DFT results

Crystal  Space group  Functional  Result
tetragonal Mg₃Pt₄Cu  P4/mmm  r²SCAN  platinum electric field gradient (V_zz) 19.6 ×10²¹ V/m²; platinum electric field gradient (EFG) asymmetry parameter 0.40
monoclinic KFeAuI₅  C2/c  r²SCAN+U+rVV10  gold electric field gradient (V_zz) -33.6 ×10²¹ V/m²; gold electric field gradient (EFG) asymmetry parameter 0.23; size of the Au NMR quadrupolar coupling C_Q 445 MHz; highest pure quadrupole resonance frequency of gold 224 MHz
Ba2AuZnSn2  P-6m2  r²SCAN  gold electric field gradient (V_zz) 28.5 ×10²¹ V/m²; gold electric field gradient (EFG) asymmetry parameter 0.00
orthorhombic TaFeRuIr  Pmmm  r²SCAN  tantalum electric field gradient (V_zz) 3.89 ×10²¹ V/m²; size of the Ta NMR quadrupolar coupling C_Q 298 MHz; highest pure quadrupole resonance frequency of tantalum 63.8 MHz
hexagonal TbPtIn  P6̄2m  r²SCAN  indium electric field gradient (V_zz) 3.04 ×10²¹ V/m²
AuSbI4  C2/c  r²SCAN+rVV10  gold electric field gradient (V_zz) -38.1 ×10²¹ V/m²; gold electric field gradient (EFG) asymmetry parameter 0.05; size of the Au NMR quadrupolar coupling C_Q 504 MHz; highest pure quadrupole resonance frequency of gold 252 MHz
monoclinic Ba₅Au  Cm  r²SCAN  gold electric field gradient (V_zz) 16.5 ×10²¹ V/m²; gold electric field gradient (EFG) asymmetry parameter 0.27; size of the Au NMR quadrupolar coupling C_Q 218 MHz; highest pure quadrupole resonance frequency of gold 110 MHz
Ti2AuGa  P4/mmm  r²SCAN  gold electric field gradient (V_zz) -17.6 ×10²¹ V/m²; gold electric field gradient (EFG) asymmetry parameter 0.00
SrIrCuAl5  Imm2  r²SCAN  iridium electric field gradient (V_zz) 6.14 ×10²¹ V/m²; iridium electric field gradient (EFG) asymmetry parameter 0.39
tetragonal Hg₂AuInS₄  I4̄2m  r²SCAN+rVV10  mercury electric field gradient (V_zz) -2.27 ×10²¹ V/m²; mercury electric field gradient (EFG) asymmetry parameter 0.00; size of the Hg NMR quadrupolar coupling C_Q 21.3 MHz; highest pure quadrupole resonance frequency of mercury 10.6 MHz; gold electric field gradient (V_zz) 4.32 ×10²¹ V/m²; gold electric field gradient (EFG) asymmetry parameter 0.00
orthorhombic PtCu₂Au₅  Pbam  r²SCAN  platinum electric field gradient (V_zz) -5.77 ×10²¹ V/m²; platinum electric field gradient (EFG) asymmetry parameter 0.23
tetragonal Sc₃Au₂  P4/mbm  r²SCAN  gold electric field gradient (V_zz) 30.7 ×10²¹ V/m²; gold electric field gradient (EFG) asymmetry parameter 0.06; size of the Au NMR quadrupolar coupling C_Q 406 MHz; highest pure quadrupole resonance frequency of gold 203 MHz
Ag4AuAl  Cmmm  r²SCAN  gold electric field gradient (V_zz) -10.2 ×10²¹ V/m²; gold electric field gradient (EFG) asymmetry parameter 0.19; size of the Au NMR quadrupolar coupling C_Q 135 MHz; highest pure quadrupole resonance frequency of gold 68.1 MHz
monoclinic NaMgHgF₅  C2/c  r²SCAN  mercury electric field gradient (V_zz) 41.7 ×10²¹ V/m²; mercury electric field gradient (EFG) asymmetry parameter 0.02; size of the Hg NMR quadrupolar coupling C_Q 390 MHz; highest pure quadrupole resonance frequency of mercury 195 MHz
hexagonal Sc₃AuAl₃Ge₂  P6̄2m  r²SCAN  gold electric field gradient (V_zz) -7.62 ×10²¹ V/m²; gold electric field gradient (EFG) asymmetry parameter 0.00
HfIrPt  Cmcm  r²SCAN  hafnium electric field gradient (V_zz) -16.2 ×10²¹ V/m²; hafnium electric field gradient (EFG) asymmetry parameter 0.09; size of the Hf NMR quadrupolar coupling C_Q 1319 MHz; highest pure quadrupole resonance frequency of hafnium 282 MHz; iridium electric field gradient (V_zz) 20.3 ×10²¹ V/m²; iridium electric field gradient (EFG) asymmetry parameter 0.96